DFT results

* Ag monomer at an A step (square microfacet) on Hf(0001): transition-state theory on PBEsol (remark: the same calculation in r2SCAN+rVV10 missed its lab check on barriers) hop frequency per pathway for crossing the descending step at 25 °C 230 s⁻¹, hop frequency per pathway for crossing the descending step at 100 °C 21000 s⁻¹, hop frequency per pathway for crossing the descending step at 250 °C 3.8e+06 s⁻¹, hop frequency per pathway for crossing the descending step at 400 °C 6.6e+07 s⁻¹
* lone Mn adatom at a step of Ta(110) whose edge runs along a close-packed row: transition-state theory on PBEsol (remark: the same calculation in r2SCAN+rVV10 missed its lab check on barriers; functionals disagree on its spin) hop frequency per pathway for crossing the descending step at 25 °C 6.8e-06 s⁻¹, hop frequency per pathway for crossing the descending step at 100 °C 0.023 s⁻¹, hop frequency per pathway for crossing the descending step at 250 °C 250 s⁻¹, hop frequency per pathway for crossing the descending step at 400 °C 42000 s⁻¹
* Ta monomer at an A step (square microfacet) on Pt(111): transition-state theory on RPBE with PBEsol's prefactor (remark: the same calculation in r2SCAN+rVV10 missed its lab check on barriers; the adatom is metastable, as it's lower once it enters or rearranges the surface) hop frequency per pathway for crossing the descending step at 25 °C 1.2e-10 s⁻¹, hop frequency per pathway for crossing the descending step at 100 °C 3.7e-06 s⁻¹, hop frequency per pathway for crossing the descending step at 250 °C 0.50 s⁻¹, hop frequency per pathway for crossing the descending step at 400 °C 350 s⁻¹
* Ta monomer at an A step (square microfacet) on Cu(111): transition-state theory on r2SCAN+rVV10 (remark: this method missed its lab check on barriers; the adatom is metastable, as it's lower once it enters or rearranges the surface; functionals disagree on its spin) hop frequency per pathway for crossing the descending step at 25 °C 1.5e-06 s⁻¹, hop frequency per pathway for crossing the descending step at 100 °C 0.0068 s⁻¹, hop frequency per pathway for crossing the descending step at 250 °C 100 s⁻¹, hop frequency per pathway for crossing the descending step at 400 °C 20000 s⁻¹
* isolated Pd adatom at the B-type step (triangular microfacet) on Au(111): transition-state theory on r2SCAN+rVV10 (remark: this method missed its lab check on barriers) hop frequency per pathway for crossing the descending step at 25 °C 36 s⁻¹, hop frequency per pathway for crossing the descending step at 100 °C 5400 s⁻¹, hop frequency per pathway for crossing the descending step at 250 °C 1.6e+06 s⁻¹, hop frequency per pathway for crossing the descending step at 400 °C 3.8e+07 s⁻¹
* isolated Hf adatom at the B-type step (triangular microfacet) on Ti(0001): transition-state theory on RPBE with PBEsol's prefactor (remark: the same calculation in r2SCAN+rVV10 missed its lab check on barriers; the adatom is metastable, as it's lower once it enters or rearranges the surface) hop frequency per pathway for crossing the descending step at 25 °C 1.5e-15 s⁻¹, hop frequency per pathway for crossing the descending step at 100 °C 3.9e-10 s⁻¹, hop frequency per pathway for crossing the descending step at 250 °C 0.00055 s⁻¹, hop frequency per pathway for crossing the descending step at 400 °C 1.4 s⁻¹
* Sb monomer at an A step (square microfacet) on Os(0001): transition-state theory on r2SCAN+rVV10 (remark: this method missed its lab check on barriers) hop frequency per pathway for crossing the descending step at 25 °C 9.6e+08 s⁻¹, hop frequency per pathway for crossing the descending step at 100 °C 4.3e+09 s⁻¹, hop frequency per pathway for crossing the descending step at 250 °C 2.4e+10 s⁻¹, hop frequency per pathway for crossing the descending step at 400 °C 6.2e+10 s⁻¹
* Ru monomer at an A step (square microfacet) on Re(0001): transition-state theory on RPBE with r2SCAN+rVV10's prefactor (remark: the same calculation in r2SCAN+rVV10 missed its lab check on barriers) hop frequency per pathway for crossing the descending step at 25 °C 3.2e-05 s⁻¹, hop frequency per pathway for crossing the descending step at 100 °C 0.088 s⁻¹, hop frequency per pathway for crossing the descending step at 250 °C 740 s⁻¹, hop frequency per pathway for crossing the descending step at 400 °C 110000 s⁻¹
* lone Au adatom at a step of Al(100) whose edge runs along a close-packed row: transition-state theory on RPBE with r2SCAN+rVV10's prefactor (remark: the same calculation in r2SCAN+rVV10 missed its lab check on barriers) hop frequency per pathway for crossing the descending step at 25 °C 440 s⁻¹, hop frequency per pathway for crossing the descending step at 100 °C 41000 s⁻¹, hop frequency per pathway for crossing the descending step at 250 °C 7.3e+06 s⁻¹, hop frequency per pathway for crossing the descending step at 400 °C 1.3e+08 s⁻¹
* Ti monomer at an A step (square microfacet) on Mg(0001): transition-state theory on RPBE with r2SCAN+rVV10's prefactor (remark: the same calculation in r2SCAN+rVV10 missed its lab check on barriers; the adatom is metastable, as it's lower once it enters or rearranges the surface) hop frequency per pathway for crossing the descending step at 25 °C 2300 s⁻¹, hop frequency per pathway for crossing the descending step at 100 °C 150000 s⁻¹, hop frequency per pathway for crossing the descending step at 250 °C 1.8e+07 s⁻¹, hop frequency per pathway for crossing the descending step at 400 °C 2.6e+08 s⁻¹
* isolated Sb adatom at the B-type step (triangular microfacet) on Rh(111): transition-state theory on r2SCAN+rVV10 with PBEsol's prefactor (remark: this method missed its lab check on barriers; the slab's magnetism may be an artefact) hop frequency per pathway for crossing the descending step at 25 °C 5.0 s⁻¹, hop frequency per pathway for crossing the descending step at 100 °C 1100 s⁻¹, hop frequency per pathway for crossing the descending step at 250 °C 480000 s⁻¹, hop frequency per pathway for crossing the descending step at 400 °C 1.4e+07 s⁻¹
* isolated Mo adatom at the B-type step (triangular microfacet) on Ag(111): transition-state theory on RPBE with r2SCAN+rVV10's prefactor (remark: the same calculation in r2SCAN+rVV10 missed its lab check on barriers; the adatom is metastable, as it's lower once it enters or rearranges the surface) hop frequency per pathway for crossing the descending step at 25 °C 560000 s⁻¹, hop frequency per pathway for crossing the descending step at 100 °C 1.1e+07 s⁻¹, hop frequency per pathway for crossing the descending step at 250 °C 3.1e+08 s⁻¹, hop frequency per pathway for crossing the descending step at 400 °C 2e+09 s⁻¹